Simulation summary

Crystal; Symmetry; System; Functional; Remark; Result
Ga4AlBSb6; P3m1; -; PET-MAD-S 1.6 (machine-learned potential); -; incompressibility 54 GPa
Cu2CdSnTe4; No. 121; uniaxial [100] strain of +2.25%, laterally clamped; DFT (LDA); -; "strain energy Es 3.036 meV atom⁻¹; σ_uniaxial (tensile > 0) 1.606 GPa"
Li3Y2ScS3Te3; P31m; -; MS2; -; enthalpy of mixing ΔH_mix from the P3m1 end members LiYSTe and LiScSTe 5.078 meV atom⁻¹
Ti4GaSiC2; No. 187; -; mBEEF; doubtful: it includes the strain energy of another functional's geometry; heat of formation -0.8 eV/atom
Ti4CoNi7; No. 10; -; DFT (PBEsol); -; heat of formation -0.4 eV/atom
Ti2CoNi3Al6; No. 107; -; MACE-MPA-0 (machine-learned potential); -; heat of formation -0.6 eV/atom
Pb4CdTeSe4; I4/m; -; M05; -; computed minimum direct band gap 2.017 eV
fluorite-type nickel disilicide; -; +2% axial strain in the [110] direction; vdW-DF2; without LO-TO splitting; maximum zone-center phonon frequency (no LO-TO splitting) 272 1/cm
InGaPAs; No. 6; -; B3LYP; -; computed minimum direct band gap 1.302 eV
BaAg2Sn2; No. 139; (100) in-plane biaxial strain of -1.5%; PET-OMAD-S (machine-learned potential); without LO-TO splitting; maximum zone-center phonon frequency (no LO-TO splitting) 167 1/cm
zirconium orthogermanate (ZrGeO4); No. 88; (100) in-plane biaxial strain of +1.6%; hybrid DFT (HSE06); -; "computed minimum direct band gap 5.921 eV; strain energy Es 6.160 meV atom⁻¹; mean in-plane stress (negative in compression) 5.767 GPa"
Al2TeSBr2; No. 2; -; MACE-MPA-0+D3(BJ) (machine-learned potential); -; heat of formation -1.0 eV/atom